At the LAK on r2SCAN geometries level, an O atom (bonded to 2 In and 1 Zn; to 2 In and 2 Zn without the defect; 3.03 Å from the defect) at an O vacancy holding one H (charge -1; as H on metal; the missing O was bonded to 1 In, 1 Ga and 2 Zn; nearest metals Zn at 1.8 Å, In at 2.0 Å, Ga at 2.2 Å, Zn at 2.3 Å and In at 3.4 Å) in a-InGaZnO4 obtained at a quenching rate of 270 K ps⁻¹ (remark: such values missed their lab check; a learned potential made the glass; it may ionize in a larger cell; metals trap two of the electrons, and in HSE06 such forms are almost never as stable as charge +1; includes a lasting rearrangement of the glass) shows a ¹⁷O quadrupolar coupling constant C_Q of 3.82 MHz.